First-principles data

When O incorporated on the N sublattice next to a Ga vacancy (O_N–V_Ga) in wurtzite GaN (charge -1, spin 1/2, about C1 symmetry, nucleus: Ga with 4 N at 1.92 to 1.95 Å, 1.93 Å from the atom with the most spin) is calculated with DD-PBE0 on HSE06 geometries, the ⁶⁹Ga nuclear quadrupole coupling eQV_zz/h is -10.3 MHz and the site spin magnetisation (Voronoi-cell integration) is -0.002 electrons.